Simulation summary

With r2SCAN+rVV10, we obtain for AgPtTe4 (#10) a principal component of the electric field gradient at the platinum site of 4.67 ×10²¹ V/m² and a quadrupole asymmetry parameter for platinum of 0.83. Calculations on amorphous Al2O3 on Ga2AsP with DFT-r2SCAN (remark: a learned potential made the glass; this method failed its lab check) yield a density of the insulating layer of 3.015 g/cm^3 and an ε_∞ of the gate dielectric of 2.713. With r2SCAN + SOC, we obtain for V2Co3Ga3 (#71) a MAE density of 0.13 MJ/m³ and a magnetic anisotropy ΔE of 0.026 meV per magnetic atom. With r2SCAN + SOC, we obtain for Fe2Ni8In (#12) a MAE density of 0.22 MJ/m³, a magnetic anisotropy ΔE of 0.017 meV per magnetic atom, an anisotropy field of 0.56 T, a hardness parameter κ of 0.53 and an upper bound on (BH)_max of 190 kJ/m³. With r2SCAN+rVV10, we obtain for the 197Au Mössbauer spectrum of AuAsSe (P21/c) an electric quadrupole splitting at the gold nucleus of 3.07 mm/s, a principal component of the electric field gradient at the gold site of 28.7 ×10²¹ V/m² and a quadrupole asymmetry parameter for gold of 0.20. Calculations on RbPtUTe3 (#63) with r2SCAN+rVV10 yield a quadrupole asymmetry parameter for rubidium of 0.10, a principal component of the electric field gradient at the platinum site of -15.3 ×10²¹ V/m² and a quadrupole asymmetry parameter for platinum of 0.41. With DFT-r2SCAN, we obtain for Pa2Os3Si (#166) a principal component of the electric field gradient at the osmium site of 26.3 ×10²¹ V/m², a quadrupole asymmetry parameter for osmium of 0.48, a magnitude of e²qQ/h at the Os site of 546 MHz and a maximum osmium nuclear quadrupole resonance (NQR) frequency of 283 MHz. With DFT-r2SCAN, we obtain for CuAlTeS (#24) (remark: signs depend on the cell's orientation) an ionic contribution to the electro-optic coefficient r52 of 0.70 pm/V, an ionic contribution to the electro-optic coefficient r41 of 0.51 pm/V and an ionic contribution to the electro-optic coefficient r63 of 0.48 pm/V. With HSE06 + SOC, we obtain for conduction electrons in Sr2Ca2Bi2S (#139) a Seebeck coefficient (1e+18 cm⁻³ doping, 600 K) of -457 μV K⁻¹, a Seebeck coefficient (1e+19 cm⁻³ doping, 600 K) of -264 μV K⁻¹ and a Seebeck coefficient (1e+20 cm⁻³ doping, 600 K) of -107 μV K⁻¹. Calculations on the 193Ir Mössbauer spectrum of Y2RhIrAl (Imm2) with DFT-r2SCAN yield an electric quadrupole splitting at the iridium nucleus of -5.92 mm/s, a principal component of the electric field gradient at the iridium site of -35.6 ×10²¹ V/m² and a quadrupole asymmetry parameter for iridium of 0.70. Calculations on C12H2AgBr2N4 (P-1) with r2SCAN+rVV10 shifted to the HSE06 gap yield a coefficient of direct absorption for 589 nm light of 2.3 per μm. Calculations on Sn on Zn's site in wurtzite ZnO (P63mc) (in the growth that favours it most) with r2SCAN with HSE06 band edges (remark: further charges may be stable) yield an energy of defect formation with the Fermi level at the gap centre of -0.72 eV. Calculations on Sm5Ir2O12 (#12) with DFT-HSE06 (remark: 4f levels left out) yield a computed minimum direct band gap of 0.95 eV. With r2SCAN with HSE06 band edges, we obtain for a Sr interstitial (Sr_i) in SrZrO3 (#62) (in the growth limit that most favours this defect) (remark: further charges may be stable) an energy of defect formation with the Fermi level at the gap centre of 1.44 eV. With r2SCAN+rVV10, we obtain for P-62m tantalum nitride (10-10)/Pmn21 Cu2MgSiS4(110) a minimum interfacial distance of 1.91 Å and an interface dipole of 0.51 eV. With DFT-r2SCAN, we obtain for ZrPd2Pt5 (Fmmm) a magnitude of e²qQ/h at the Pd site of 12.8 MHz and a maximum palladium nuclear quadrupole resonance (NQR) frequency of 3.76 MHz. Calculations on LiPb(CO3)2 (#148) with DFT-r2SCAN yield an E_form of -1.5 eV/atom. Calculations on LaNiAuGa2 (#129) with DFT-r2SCAN yield a principal component of the electric field gradient at the gold site of -4.64 ×10²¹ V/m², a quadrupole asymmetry parameter for gold of 0.00, a magnitude of e²qQ/h at the Au site of 61.3 MHz and a maximum gold nuclear quadrupole resonance (NQR) frequency of 30.7 MHz. Calculations on P21 Te2O5(001) on F-43m CdS(110) with r2SCAN+rVV10 yield an interface dipole of -0.23 eV. Calculations on BaLa5 (#123) with DFT-r2SCAN yield a density of states at the Fermi energy of 0.92 per eV per atom, a bare electronic specific heat coefficient γ of 13.08 mJ/(mol K²) and a calculated density of 5.47 g/cm^3. Calculations on FeScO3 (#62) with r2SCAN + SOC yield a MAE density of 0.032 MJ/m³ and a magnetic anisotropy ΔE of 0.010 meV per magnetic atom. With HSE06 + SOC, we obtain for Ti2FeNiSb2 (#160) an undoped electrical conductivity over relaxation time along the a axis at 900 K of 0.0023 ×10¹⁸ per Ω m s and a conductivity-to-relaxation-time ratio (undoped, c direction, 900 K) of 0.0031 ×10¹⁸ per Ω m s. With DFT-r2SCAN, we obtain for PdIr2F9 (P321) an rms displacement of Pd along c at 298 K of 0.096 Å, a root mean square atomic displacement (Pd, ⊥ c, 298 K) of 0.105 Å, an rms displacement of Ir along c at 298 K of 0.074 Å, a root mean square atomic displacement (Ir, ⊥ c, 298 K) of 0.085 Å, an rms displacement of F along c at 298 K of 0.131 Å and a root mean square atomic displacement (F, ⊥ c, 298 K) of 0.124 Å. Calculations on NbMn2Ga5 (#139) with r2SCAN + SOC yield a MAE density of 0.0096 MJ/m³ and a magnetic anisotropy ΔE of 0.0035 meV per magnetic atom. With DFT-r2SCAN, we obtain for LaCrRuO6 (#2) an AFM ordering temperature (T_N) of 53 K, a mean-field transition temperature T_MF of 185 K, a θ_CW of -147 K, a spin-wave bandwidth of 47 meV, a spin-wave velocity along the fastest direction of 13 km s⁻¹ and a lowest spin-wave speed c_min of 3.4 km s⁻¹. With r2SCAN with HSE06 band edges, we obtain for Se on O's site in HfO2 (Pca21) (site 4a at 0.13 0.43 0.36, in the growth that favours it most) (remark: further charges may be stable) a formation energy E_f of the defect with charge +2 for a Fermi level at the top of the valence band of -0.41 eV and a formation energy E_f of the defect with charge +1 for a Fermi level at the top of the valence band of 1.64 eV. Calculations on SbTe (P-3m1) with r2SCAN + SOC (remark: The undoped crystal's own electrons and holes change the coefficient by 10 μV/K or more up to 10¹⁹ per cm³ at 300 K, up to 10²⁰ at 600 K and up to 10²⁰ at 900 K, and the second set's often at heavier doping and lower temperature too. Those values hang on the overlap, and on giving electrons and holes the same relaxation time. r2SCAN can close a real gap. HSE06 gives these bands no gap) yield an intrinsic thermopower at room temperature with a scattering rate proportional to the density of states of 0 μV K⁻¹, an intrinsic thermopower at 600 K with a scattering rate proportional to the density of states of -8 μV K⁻¹ and an intrinsic thermopower at 900 K with a scattering rate proportional to the density of states of 0 μV K⁻¹. With r2SCAN+rVV10, we obtain for KCeCoSe3 (#63) a principal component of the electric field gradient at the potassium site of 0.40 ×10²¹ V/m², a quadrupole asymmetry parameter for potassium of 0.16, a magnitude of e²qQ/h at the K site of 0.579 MHz, a maximum potassium nuclear quadrupole resonance (NQR) frequency of 0.291 MHz, a principal component of the electric field gradient at the cobalt site of 0.87 ×10²¹ V/m² and a quadrupole asymmetry parameter for cobalt of 0.15. Calculations on the 193Ir Mössbauer spectrum of Ti2NbIr (#131) with DFT-r2SCAN yield an electric quadrupole splitting at the iridium nucleus of 1.02 mm/s, a principal component of the electric field gradient at the iridium site of 6.40 ×10²¹ V/m² and a quadrupole asymmetry parameter for iridium of 0.48. With DFT-r2SCAN, we obtain for Y2NiIrSi4 (Amm2) a quadrupole asymmetry parameter for nickel of 0.31, a principal component of the electric field gradient at the iridium site of 3.25 ×10²¹ V/m² and a quadrupole asymmetry parameter for iridium of 0.68. With r2SCAN+rVV10, we obtain for TiNb2Te2Se4 (Cm) a net magnetic moment μ of 0.2 μB/atom. Calculations on the 197Au Mössbauer spectrum of Rh4AuAl5 (P4/mmm) with DFT-r2SCAN yield an electric quadrupole splitting at the gold nucleus of 0.76 mm/s, a principal component of the electric field gradient at the gold site of 7.21 ×10²¹ V/m² and a quadrupole asymmetry parameter for gold of 0.00.